Computed values

When Ga substituting for Si in AgAlSiO4 (I-4) (1 in 5) is calculated with DFT (PBEsol), the net magnetic moment of the simulation cell (spin only) is 1 Bohr magnetons and the highest spin moment of any atom is 0.116 Bohr magnetons. We ran r2SCAN+rVV10 on a two-dimensional (2D) nanosheet of cobalt iodide (CoI3) (R-3, no. 148) (1 ML) and found that its nearest-neighbor distance averaged over all atoms is 2.591 angstrom, its geometric thickness (center to center of the outermost atoms) is 2.939 angstrom and its unit-cell edge length a is 6.643 angstrom. We ran PET-OMat-S (machine-learned potential) on TaCo4Al5 intermetallic (P4/mmm, no. 123) and found that its lowest optical-branch frequency at the BZ center (negative for an imaginary mode) is 81.50 1/cm. We ran r2SCAN meta-GGA on Se substituting for S in HgIn4P4S (R3m) (1 in 4) and found that its substitution energy is 0.1 eV. When La4PtAu2Pb intermetallic (Cm, no. 8) is calculated with r2SCAN meta-GGA, the mean Au–neighbor distance (9 nearest neighbors) is 3.204 angstrom and the mean Pt–neighbor distance (9 nearest neighbors) is 3.205 angstrom. We ran r2SCAN meta-GGA on a (0 1 0)-oriented surface of lanthanum gold sulfide (LaAuS2) (C2/m, no. 12) (film 11.5 angstroms in thickness) and found that its calculated direct gap Eg,dir is 1.855 eV. We ran optB88-vdW on a (1 0 1)-oriented surface of La2Rh2Pd intermetallic (P4/mbm, no. 127) (film 5.1 angstroms in thickness) and found that its workfunction is 3.1 eV. When a slab cut parallel to the (101) plane of Zr3Fe2Au intermetallic (approximately 9 Å thick, indexed in the ordered unit cell, with Mn on the outermost Fe sites) is calculated with r2SCAN meta-GGA, the DOS within ~0.2 eV of EF is 0.810 states/eV per atom, the electron spin polarization in an energy window around EF is 14.62 % and the highest spin moment of any atom is 4.225 Bohr magnetons. When the (111) surface of Pd6BBi2 (Fm-3m) (9.6 Å film) is calculated with DFT (PBEsol), the specific surface energy is 0.9 J/m^2. We ran HSE06+D3(BJ) on a two-dimensional (2D) nanosheet of MoReS3Se (Cm, no. 8) (2 monolayers) (remark: doubtful) and found that its workfunction is 4.2 eV. We ran PET-MAD-S 1.6 (machine-learned potential) on yttrium scandium bismuth telluride (Y2Sc2BiTe3) (Cmmm, no. 65) and found that its G_VRH is 25.85 GPa, its Young's modulus (Voigt–Reuss–Hill average) is 67.77 GPa, its largest normal-mode wavenumber at the simulation cell's Brillouin-zone center is 181.4 1/cm, its mixing energy relative to Sc4BiTe3 and Y4BiTe3 in the Cmmm structure is 16.07 meV/atom, its Voigt-Reuss-Hill Poisson ratio ν_VRH is 0.311 and its vL (polycrystal) is 3.846 km s⁻¹. When ordered Zr0.6Ti0.4N (Immm, no. 71) is calculated with HSE12s, the calculated energy band gap is 0.0 eV. We ran DFT (PBEsol) on Ni5AuIn2 intermetallic (I4/mmm, no. 139) and found that its magnetic moment is 0.0 μB per atom. When a neutral Co-on-Pd antisite in Co2PdNi6 (C2/m) (36-atom cell) is calculated with r2SCAN meta-GGA, the avg. 1NN radial relaxation around the defect (+ outward, − inward) is -0.059 angstrom and the displacement d_max of the most displaced host atom is 0.071 angstrom. When a neutral Mn vacancy in YMnPt6 (P4/mmm) (32-atom cell) is calculated with HSE06 hybrid DFT, the DOS within ~0.4 eV of EF is 0.559 states/eV per atom, the electron spin polarization in an energy window around EF is 3.14 %, the net magnetic moment of the simulation cell (spin only) is 17.03 Bohr magnetons and the highest spin moment of any atom is 4.374 Bohr magnetons. We ran DFT-LDA on a neutral vacant hafnium site (site 2 of 2) in Hf2SnS4Se2 (Cm, no. 8) (supercell size: 27 atoms, reference: pure elements) (remark: doubtful: it includes the strain energy of another functional's geometry) and found that its ΔEf is 6.5 eV. We ran PET-OMat-S (machine-learned potential) on substitutional bromine on the tellurium site (site 4 of 4) in ordered Hg0.25Zn0.75Te (R3m, no. 160) (1/16 substitution) and found that its substitution energy is 0.1 eV. We ran r2SCAN+rVV10 on a neutral S vacancy (site 1 of 5) in Mo3ReS5Se3 (Cm) (24-atom cell) (remark: doubtful: the cells may differ in a second way, such as a distortion that only some of them made, so their differences needn't come from the stated change) and found that its DOS within ~0.4 eV of EF is 0.331 states/eV per atom. When the (11-20) Ga4BAs3Sb2 surface (R3m, no. 160) (film 4.0 angstroms in thickness) is calculated with HSE06 hybrid DFT, the calculated direct gap Eg,dir is 2.150 eV. We ran DFT (PBEsol) on In substituting for Mg in SrMgAu2Ga2 (P-3m1) (1 in 9) and found that its DOS within ~0.4 eV of EF is 0.389 states/eV per atom. We ran r2SCAN meta-GGA on the (11-20) MgZn3Se3Te surface (R3m, no. 160) (film 4.1 angstroms in thickness) and found that its specific surface energy is 0.3 J/m^2. We ran r2SCAN meta-GGA on the (100) surface of Mn3Fe4 (I4mm) (4.9 Å film) and found that its magnetic moment is 2.9 μB per atom. When a neutral scandium antisite on the yttrium site in YSc2Cu intermetallic (Cmcm, no. 63) (32-atom supercell) is calculated with r2SCAN+SOC, the DOS within ~0.4 eV of EF is 0.998 states/eV per atom. We ran r2SCAN meta-GGA on a slab cut parallel to the (10-10) plane of Sc3RuPt2 intermetallic (film thickness ~12 Å, {211}-oriented with respect to the parent cubic axes, Pd in place of the outermost Pt) and found that its workfunction is 3.4 eV.